Computed values

| formula | symmetry | system | functional | remark | result |
|---|---|---|---|---|---|
| SrInGaS4 | I222 | - | r2SCAN | - | cell volume per atom 25 Å³/atom |
| MgMn5Se6 | P-62m | - | BLYP | doubtful: it includes the strain energy of another functional's geometry | formation energy per atom -0.6 eV/atom |
| MnAl2Ge | Cmcm | (001) surface, 15.7 Å film | HSE06 | doubtful | work function φ 4.0 eV |
| Sc6AsS5 | C2/m | - | r2SCAN | - | lattice constant a 6.437 Å; unit cell dimension b 11.14 Å; cell length c 6.441 Å; density ρ 3.849 g/cm^3; mean nearest-neighbor separation 2.616 Å; lattice parameter β (conventional cell) 109.5 ° |
| MnRh5Cu2 | I4/mmm | V(Mn)^0 defect, 32 atoms per supercell, pure elements as reference | MACE-MPA-0 (machine-learned potential) | - | formation energy E_f 2.4 eV |
| ZrNbTa2SiGe | Imm2 | - | AM05 | doubtful: it includes the strain energy of another functional's geometry | formation energy per atom -0.6 eV/atom |
| CsHgAlF6 | P312 | neutral F vacancy, 27-atom cell | PBEsol | - | net magnetic moment of the simulation cell (spin only) 1 μ_B; largest on-site spin moment 0.286 μ_B |
| BaSrCa2Pt | P2/m | Zr(Ca) defect, 1/12 substitution | HSE06 | doubtful: it includes the strain energy of another functional's geometry | substitutional energy 1.3 eV |
| Sc2IrCu | Fm-3m | neutral Cu vacancy, 32-atom cell, from the pure elements | r2SCAN+SOC | - | formation energy E_f 0.4 eV |
| MgCdZn2Se4 | P3m1 | Bi(Zn) defect (site 1 of 2), 1/8 substitution | r2SCAN | doubtful: the moment doesn't fit the electron count, so bands are partly filled on this k-mesh | net magnetic moment of the simulation cell (spin only) 0.889 μ_B; largest on-site spin moment 0.292 μ_B |
| TaPd (110) | P4/nmm | t_film = 4.6 Å | PBEsol+DMFT | - | calculated E_gap 0.0 eV |
| ScGeSe3 | Cmc21 | two-dimensional crystal, 1-layer-thick film | PET-OMat-S (machine-learned potential) | doubtful: it includes the strain energy of another functional's geometry | formation energy per atom -0.9 eV/atom |